Calculated properties

Mg2Cd3S5 [Imm2], -1% biaxial strain in the (100) plane by PBEsol -> lowest optical phonon frequency at Γ (imaginary shown as negative) 41.80 cm^-1, orientationally averaged electronic relative permittivity εr,∞ 5.300, mean long-wavelength refractive index 2.302
Mg₄NiRh [P2/m] by SevenNet-l3i5 (machine-learned potential) (remark: doubtful: it relaxed to a cell whose proportions differ from the given one's by over 8%) -> volume per atom 16.9 Å^3/atom
KS [P-6m2] by PET-OMAD-S (machine-learned potential) -> volume per atom 29.5 Å^3/atom
FeO2 [P42nm], +1.6% uniaxial strain along [100], other dimensions held by r2SCAN (remark: doubtful: the gap is so narrow that the bands may be crossed or inverted) -> theoretical band gap Eg 0.14 eV
CdIn2SiN4 [I-42m] by PET-OMat-S (machine-learned potential) -> elastic constant C44 93.94 GPa, νH 0.296, polycrystalline P-wave velocity 5.975 km s⁻¹, polycrystalline transverse sound velocity 3.216 km s⁻¹, elastic-constant Debye temperature TD 443.0 K
AlHf₄N₄ [I4/m] by TPSS -> theoretical band gap Eg 0.00 eV
NaRb₂TlF₆ [R-3], -2.25% biaxial strain parallel to (0001) by r2SCAN -> a 6.090 Å, cell length c 15.54 Å, density 5.115 g cm⁻³, mean nearest-neighbour distance 2.332 Å, minimum first-shell distance around Na 2.212 Å, longest center-to-vertex distance in the Na coordination polyhedron 2.212 Å
Ti3SnC [Pm-3m] by PBEsol+DMFT -> largest lasting magnetic moment of any d shell in the paramagnetic regime 0.250 Bohr magnetons, largest instantaneous d-shell magnetic moment 1.630 Bohr magnetons, mass enhancement m*/m 1.273